Simulation summary

At the r²SCAN+rVV10 level, NbV3O10 (Pm) (remark: doubtful: the cell and its end members may not have kept one structure) shows an energy of mixing from V2O5 and Nb2O5 in the Pmmn structure of 15.58 meV/atom. According to HSE06+D3, Nb3VO10 (#6) (remark: doubtful: the cell and its end members may not have kept one structure) has an energy of mixing from V2O5 and Nb2O5 in the Pmmn structure of 13.46 meV/atom.